First-principles data

[PBE0-D3(BJ)] gas-phase reaction Zr2Br8 → 2 ZrBr4 (remark: not checked against measurements): dissociation enthalpy (T = 298 K) = 34.7 kJ mol⁻¹, reaction entropy ΔS at T = 298 K and p = 1 bar = 150 J/(mol K)